DFT results

Compound, Symmetry, Case, Theory, Calculated band-gap energy [eV]
Ca₂Zn₃In (010), Cm, 4.5 Å slab, optPBE-vdW, 0.0
HfSSe, P21/m, -, HSEsol, 1.2
CsHg2GaSe4, I222, -, HSE06 hybrid DFT, 2.4
Ca₂ZnGa₆ (110), C2/m, 15.1 Å slab, r2SCAN meta-GGA, 0.0
AuAg₄Al, Cmmm, -, r2SCAN meta-GGA, 0.0
TiVRuSn, F-43m, "(110) surface, 6.7 Å film", HSE06 hybrid DFT, 0.0
Ca₃YZr₂N₆ (010), C2/m, 10.0 Å slab, HSE06 hybrid DFT, 0.0
Ni₂Cu₁₃ (010), P1̄, 10.7 Å slab, HSE06 hybrid DFT, 0.0